Computed values

crystal	system	theory	remark	result
non-crystalline InGaZnO4 formed by cooling at 270 kelvin per picosecond	O atom (neighbours Ga at 1.81 Å (which has 4 O), In at 2.07 Å (6 O), In at 2.26 Å (6 O)), non-defective cell, melt-quench realization 1, spectrum broadened by 1 eV, photon energies calibrated using the experimental ZnO peak	r2SCAN with half a core hole	such values missed their lab check; a learned potential made the glass	photon energy at which the O K-edge absorption cross section first reaches 0.25 Mb 531.58 eV; centroid energy of the O K-edge absorption spectrum between 528 and 548 eV 538.73 eV; E_peak (O K-edge XAS, peak 1 of 3) 533.3 eV; energy position of oxygen K-edge XANES peak 2 of 3 537.0 eV; O K-edge XAS peak energy E_peak (3rd of 3) 540.1 eV
amorphous In-Ga-Zn-O (In:Ga:Zn = 10:1:1)	O atom (neighbours Ga at 1.88 Å (which has 4 O), In at 2.14 Å (6 O), In at 2.22 Å (5 O), In at 2.24 Å (6 O)), non-defective cell, melt-quench realization 1, spectrum broadened by 1 eV, photon energies calibrated using the experimental ZnO peak	r2SCAN with half a core hole	such values missed their lab check; a learned potential made the glass	photon energy at which the O K-edge absorption cross section first reaches 0.25 Mb 532.22 eV; centroid energy of the O K-edge absorption spectrum between 528 and 548 eV 538.82 eV; E_peak (O K-edge XAS, peak 1 of 2) 534.3 eV; energy position of oxygen K-edge XANES peak 2 of 2 538.2 eV
amorphous In-Ga-Zn-O (In:Ga:Zn = 1:3:2)	O atom (neighbours Ga at 1.82 Å (which has 4 O), Zn at 2.03 Å (4 O), In at 2.13 Å (5 O), Zn at 2.37 Å (5 O)), 1 eV broadening applied, energies calibrated with the experimental ZnO peak, for defect-free quenched realization 4 after reorganising to a lower-energy structure	r2SCAN with half a core hole	such values missed their lab check; a learned potential made the glass	photon energy at which the O K-edge absorption cross section first reaches 0.25 Mb 532.19 eV; centroid energy of the O K-edge absorption spectrum between 528 and 548 eV 538.75 eV; E_peak (O K-edge XAS, peak 1 of 2) 534.3 eV; energy position of oxygen K-edge XANES peak 2 of 2 537.6 eV
amorphous In-Ga-Zn oxide (In:Ga:Zn = 1:1:4)	O atom (neighbours Zn at 1.91 Å (which has 3 O), Zn at 1.96 Å (4 O), Zn at 1.98 Å (4 O), Zn at 2.02 Å (4 O); 2.9 Å from the defect) at an O vacancy (charge +2; the missing O was bonded to 1 In, 1 Ga and 1 Zn; nearest metals In at 2.2 Å, Zn at 2.3 Å, Ga at 2.8 Å, Zn at 3.1 Å and Zn at 3.4 Å), 1 eV broadening, energy scale calibrated to ZnO's measured peak	LAK with a full core hole on r2SCAN geometries	such values missed their lab check; a learned potential made the glass	photon energy at which the O K-edge absorption cross section first reaches 0.25 Mb 532.06 eV; centroid energy of the O K-edge absorption spectrum between 528 and 548 eV 538.37 eV; E_peak (O K-edge XAS, peak 1 of 3) 535.8 eV; energy position of oxygen K-edge XANES peak 2 of 3 540.0 eV; O K-edge XAS peak energy E_peak (3rd of 3) 544.7 eV